Computed values

At the PBE0-D3(BJ)/SMD//B3LYP-D4 level, the aqueous cleavage of the Si-Si bond of SiH3-SiH3 (a cluster model of silicon) by F⁻ (no further explicit waters, etchant at 1 mol/L, associative path) (remark: this method missed its lab check; rough, as its top isn't a saddle; with so few waters the barrier may be far off) shows an activation free energy at 25 °C (largest rise from the reactants or any earlier minimum) of 45.5 kJ mol⁻¹ and a log10 of the per-bond transition state theory rate in s⁻¹ at 25 °C in 1 M etchant of 4.8.
At the r²SCAN level, an O atom (bonded to 3 In; 3.77 Å from the defect) at interstitial H (charge -1; as H on metal; nearest metals In at 1.8 Å, Zn at 2.2 Å, In at 2.8 Å, In at 3.2 Å and In at 3.2 Å) in a-In–Ga–Zn–O with cation ratio In:Ga:Zn = 10:1:1 (remark: such values missed their lab check; a learned potential made the glass; usually not the lowest form at this charge; includes a lasting rearrangement of the glass) shows a ¹⁷O quadrupole coupling constant (C_Q) of 4.35 MHz and a quadrupole asymmetry parameter η of 0.27.